First-principles data

trigonal LiAg2 [P-3m1, #164], point defect Ga(Li), substitution level 1/9 | GGA-PBE | ΔE_sub: -0.15 eV
SrCuZnGe2 [I-4m2], (100) surface, 6.3 Å film | DFT-LDA (remark: doubtful) | density of electronic states g(E) within roughly 0.2 eV on either side of the Fermi level: 0.456 states/eV per atom